At the r2SCAN meta-GGA level, the B–Cu complex (B_Si–Cu_i) in diamond cubic Si (Fd-3m) (charge 0, C3v symmetry, local vibrational mode: the only one found about its light atoms) (remark: further local modes may be missing) shows a harmonic wavenumber of 701 cm-1, a harmonic wavenumber (64-site cell, one k-point) of 683 cm-1, a harmonic wavenumber (¹⁰B in place of ¹¹B at the defect's B) of 732 cm-1 and a harmonic wavenumber (³⁰Si in place of ²⁸Si at a Si 2.06 Å from the defect's B) of 699 cm-1.
According to r²SCAN+rVV10, the band of the skeletal bend at Mo bonded to three N and O (mixed with the skeletal bend at C bonded to three C and N; Mo-N stretch of N bonded to C and Mo; the higher in wavenumber of 2 such; one mode per cell) at the reacting site after the step O-H* + Mo(NtBu)2(NMe2)2 → O-Mo(NtBu)2(NMe2)* + HNMe2 on hydroxylated (101) face of α-cristobalite SiO2 with 4.9 OH nm⁻² present as single silanols (slab model with a cell area of 1.6 nm²) (remark: such values missed their lab check in r2SCAN+rVV10; the product may have lower forms) has a harmonic wavenumber of 642 cm-1 and a harmonic wavenumber with D in place of H of 601 cm-1.